Formula, Case, Functional, Remark, E_mix (reference: MoS₂ and MoSe₂ sheets of the same type) [meV atom⁻¹]
MoSeS, ultrathin sheet, PBEsol, doubtful: it includes the strain energy of another functional's geometry, -1.712